Relaxed structures from a DFT study of Hf on Zr's site next to N on O's site in ZrO2 (P21/c); at a 3-fold site of O

They can include metastable forms, forms that only their symmetry keeps from distorting, and reference structures, such as a clean host or a free molecule. Many lattices were held, and may come from another functional. Learned potentials proposed many of the starting structures, and made any amorphous part.

A supercell with the defect (1 Hf, 1 N, 47 O and 23 Zr atoms, charge +4, net moment 1 μB), relaxed in r2SCAN:
72
Lattice="-6.0151 5.2249 5.2704 -6.0151 -5.2249 5.2704 3.43 0 10.5114" pbc="T T T"
O -3.382 1.007 3.38
Zr -1.776 -0.206 3.759
Zr -4.656 -2.84 4.154
Zr -4.666 2.398 4.204
O -3.006 -1.67 4.521
O -1.033 1.306 5.204
O -5.8 -1.288 5.393
O -0.666 -1.294 5.401
O -5.785 3.967 5.419
O -3.837 -3.668 5.958
O -3.859 1.644 6.024
Zr -2.271 -2.414 6.37
Zr -2.246 2.893 6.419
Zr -5.116 0.224 6.775
Zr -0.241 0.197 6.86
O -3.465 -0.969 7.186
O -6.654 -3.91 7.78
O -6.721 1.317 7.764
O -1.62 1.377 7.823
O -6.263 -1.342 8.008
O -1.096 -1.314 8.017
O -6.222 3.875 8.072
O 0.82 0.939 8.522
O -4.224 -4.131 8.56
O -9.472 0.954 8.584
O -4.353 0.985 8.684
Zr -7.844 -0.252 9.001
Zr -2.721 -0.235 9.047
Zr 2.57 -0.12 9.038
Zr -5.575 -2.789 9.343
Zr -5.729 2.323 9.372
O -3.895 -1.69 9.855
O -9.104 -1.548 9.929
O -7.116 1.238 10.4
O -1.976 1.267 10.432
O -6.643 -1.303 10.647
O -1.461 -1.255 10.637
O -4.53 -3.953 11.154
O 0.41 1.656 11.202
O -4.719 1.86 11.199
Zr -2.917 -2.339 11.644
Zr -2.93 2.613 11.714
O -4.182 4.479 11.936
Zr -5.909 0.197 12.021
Zr -11.113 0.196 12.107
Zr -0.726 0.197 12.051
O -4.267 -0.993 12.384
O 0.907 -0.947 12.385
O -9.564 -1.127 12.767
O -2.391 -3.896 13.005
O -7.501 1.332 13.029
O -2.316 1.277 13.073
O -7.038 -1.259 13.25
O -1.89 -1.342 13.269
O -2.031 3.873 13.267
O -5.102 0.977 13.823
Hf -8.545 -0.03 14.214
Zr -3.481 -0.244 14.277
Zr -6.407 -2.811 14.664
Zr -6.314 2.408 14.654
O -4.663 3.583 14.9
O -4.768 -1.633 15.042
O -2.817 -3.936 15.662
O -7.869 1.343 15.658
O -2.797 1.278 15.656
O -7.754 -1.324 15.796
N -10.022 0.043 16.12
O -5.55 1.649 16.49
Zr -3.938 -2.399 16.877
Zr -3.905 2.825 16.864
Zr -6.817 0.22 17.288
O -5.246 -1.037 17.697

A supercell with the defect (1 Hf, 1 N, 47 O and 23 Zr atoms, charge +4, net moment 1 μB), relaxed in HSE06:
72
Lattice="-6.0151 5.2249 5.2704 -6.0151 -5.2249 5.2704 3.43 0 10.5114" pbc="T T T"
O -3.39 0.993 3.38
Zr -1.779 -0.211 3.757
Zr -4.653 -2.839 4.158
Zr -4.666 2.391 4.206
O -3.009 -1.671 4.528
O -1.023 1.3 5.202
O -5.811 -1.285 5.396
O -0.681 -1.298 5.407
O -5.79 3.968 5.424
O -3.848 -3.654 5.962
O -3.863 1.646 6.021
Zr -2.278 -2.413 6.371
Zr -2.249 2.892 6.413
Zr -5.113 0.224 6.777
Zr -0.244 0.194 6.864
O -3.465 -0.966 7.192
O -6.653 -3.909 7.781
O -6.712 1.315 7.764
O -1.611 1.38 7.82
O -6.271 -1.347 8.011
O -1.103 -1.31 8.022
O -6.224 3.87 8.081
O 0.819 0.931 8.519
O -4.234 -4.136 8.561
O -9.473 0.951 8.586
O -4.356 0.984 8.678
Zr -7.847 -0.257 8.998
Zr -2.731 -0.235 9.048
Zr 2.57 -0.12 9.043
Zr -5.579 -2.789 9.343
Zr -5.737 2.31 9.379
O -3.897 -1.693 9.859
O -9.091 -1.571 9.912
O -7.113 1.23 10.401
O -1.97 1.267 10.43
O -6.651 -1.305 10.648
O -1.473 -1.254 10.645
O -4.527 -3.969 11.152
O 0.407 1.656 11.202
O -4.712 1.854 11.19
Zr -2.918 -2.337 11.643
Zr -2.926 2.609 11.709
O -4.186 4.477 11.908
Zr -5.91 0.19 12.033
Zr -11.115 0.201 12.112
Zr -0.724 0.194 12.056
O -4.266 -0.99 12.389
O 0.908 -0.948 12.392
O -9.549 -1.101 12.741
O -2.382 -3.897 13.004
O -7.497 1.336 13.03
O -2.311 1.276 13.068
O -7.04 -1.261 13.249
O -1.9 -1.346 13.272
O -2.047 3.867 13.27
O -5.106 0.976 13.823
Hf -8.544 -0.022 14.211
Zr -3.485 -0.247 14.276
Zr -6.406 -2.815 14.667
Zr -6.309 2.411 14.661
O -4.664 3.588 14.914
O -4.766 -1.64 15.043
O -2.813 -3.937 15.658
O -7.855 1.346 15.658
O -2.791 1.276 15.655
O -7.755 -1.33 15.794
N -10.008 0.051 16.123
O -5.548 1.655 16.49
Zr -3.944 -2.397 16.872
Zr -3.904 2.827 16.865
Zr -6.81 0.227 17.294
O -5.239 -1.024 17.693

A supercell with the defect (1 Hf, 1 N, 47 O and 23 Zr atoms, charge +4, net moment 1 μB), relaxed in PBEsol:
72
Lattice="-6.0151 5.2249 5.2704 -6.0151 -5.2249 5.2704 3.43 0 10.5114" pbc="T T T"
O -3.388 0.991 3.389
Zr -1.772 -0.214 3.759
Zr -4.659 -2.846 4.157
Zr -4.668 2.388 4.205
O -3.003 -1.678 4.518
O -1.027 1.301 5.202
O -5.802 -1.284 5.393
O -0.669 -1.299 5.401
O -5.782 3.969 5.416
O -3.848 -3.649 5.969
O -3.865 1.653 6.031
Zr -2.273 -2.404 6.373
Zr -2.24 2.899 6.416
Zr -5.123 0.234 6.778
Zr -0.239 0.195 6.859
O -3.466 -0.958 7.182
O -6.66 -3.908 7.781
O -6.728 1.315 7.766
O -1.616 1.378 7.818
O -6.265 -1.346 8.006
O -1.101 -1.315 8.017
O -6.22 3.869 8.069
O 0.819 0.925 8.524
O -4.236 -4.136 8.565
O -9.478 0.941 8.596
O -4.359 0.983 8.686
Zr -7.841 -0.263 8.999
Zr -2.723 -0.241 9.044
Zr 2.577 -0.13 9.039
Zr -5.58 -2.794 9.344
Zr -5.743 2.312 9.377
O -3.893 -1.696 9.852
O -9.091 -1.574 9.908
O -7.123 1.23 10.407
O -1.973 1.266 10.428
O -6.643 -1.301 10.647
O -1.463 -1.25 10.638
O -4.526 -3.952 11.154
O 0.404 1.667 11.209
O -4.72 1.857 11.2
Zr -2.912 -2.33 11.646
Zr -2.924 2.61 11.707
O -4.171 4.478 11.923
Zr -5.912 0.204 12.029
Zr -11.12 0.207 12.105
Zr -0.726 0.203 12.054
O -4.263 -0.981 12.381
O 0.91 -0.941 12.386
O -9.554 -1.101 12.734
O -2.391 -3.893 13.009
O -7.501 1.337 13.036
O -2.313 1.277 13.075
O -7.037 -1.264 13.252
O -1.889 -1.343 13.271
O -2.034 3.868 13.266
O -5.106 0.968 13.835
Hf -8.55 -0.031 14.218
Zr -3.475 -0.252 14.276
Zr -6.407 -2.819 14.66
Zr -6.316 2.403 14.66
O -4.664 3.581 14.909
O -4.757 -1.651 15.029
O -2.817 -3.94 15.665
O -7.868 1.347 15.666
O -2.8 1.276 15.659
O -7.75 -1.323 15.799
N -10.019 0.048 16.112
O -5.555 1.661 16.501
Zr -3.937 -2.392 16.873
Zr -3.902 2.834 16.864
Zr -6.82 0.228 17.292
O -5.238 -1.021 17.684

A supercell with the defect (1 Hf, 1 N, 47 O and 23 Zr atoms, charge +4, net moment 1 μB), relaxed in RPBE:
72
Lattice="-6.0151 5.2249 5.2704 -6.0151 -5.2249 5.2704 3.43 0 10.5114" pbc="T T T"
O -3.363 1.034 3.367
Zr -1.778 -0.209 3.765
Zr -4.656 -2.846 4.153
Zr -4.663 2.397 4.202
O -3.024 -1.648 4.534
O -1.042 1.312 5.202
O -5.798 -1.29 5.397
O -0.663 -1.294 5.401
O -5.785 3.965 5.424
O -3.817 -3.694 5.946
O -3.841 1.626 6.013
Zr -2.27 -2.413 6.371
Zr -2.249 2.902 6.424
Zr -5.112 0.229 6.772
Zr -0.247 0.204 6.86
O -3.478 -0.988 7.195
O -3.577 4.061 7.532
O -6.657 -3.911 7.777
O -6.721 1.318 7.76
O -1.63 1.378 7.826
O -6.264 -1.337 8.009
O -1.092 -1.315 8.017
O -6.223 3.883 8.074
O -4.213 -4.108 8.546
O 0.829 0.955 8.511
O -9.453 0.979 8.568
O -4.34 0.999 8.68
Zr -7.844 -0.252 9.007
Zr 2.569 -0.121 9.045
Zr -2.722 -0.243 9.05
Zr -5.58 -2.79 9.34
Zr -5.72 2.328 9.365
O -3.906 -1.678 9.864
O -9.127 -1.514 9.954
O -7.115 1.242 10.394
O -1.977 1.266 10.432
O -6.644 -1.302 10.645
O -1.454 -1.256 10.638
O -4.535 -3.953 11.149
O 0.431 1.631 11.186
O -4.715 1.855 11.195
Zr -2.914 -2.336 11.648
Zr -2.931 2.609 11.716
O -4.19 4.465 11.929
Zr -5.904 0.203 12.014
Zr -0.723 0.2 12.049
Zr -11.113 0.198 12.107
O -4.279 -1.011 12.394
O 0.89 -0.97 12.396
O -2.393 -3.897 13.008
O -7.497 1.328 13.025
O -2.313 1.273 13.075
O -7.033 -1.263 13.247
O -1.886 -1.341 13.274
O -2.034 3.874 13.273
O -5.083 0.995 13.808
Hf -8.549 -0.042 14.218
Zr -3.481 -0.25 14.281
Zr -6.407 -2.816 14.662
Zr -6.312 2.4 14.65
O -4.675 3.596 14.903
O -4.788 -1.609 15.058
O -2.817 -3.934 15.666
O -7.871 1.345 15.664
O -2.795 1.279 15.653
O -7.746 -1.328 15.804
N -10.042 0.029 16.101
O -5.532 1.62 16.475
Zr -3.941 -2.392 16.882
Zr -3.906 2.827 16.866
Zr -6.817 0.219 17.286
O -5.27 -1.066 17.72
